Crystal, Case, Method, Remark, Isotropic hyperfine parameter a for ⁴⁷Ti [MHz], ⁴⁷Ti anisotropic hyperfine coupling b (A∥ = a + 2b) [MHz]
rutile titanium dioxide, "palladium substitutional on titanium, charge -1, spin 1/2, about D2h symmetry, nucleus: Ti with 6 O at 1.87 to 2.00 Å, 3.58 Å from the atom with the most spin, mean of 4 alike", DD-PBE0 on HSE06 geometries, hardly checked against measurements for such a metal, 1.95, 0.71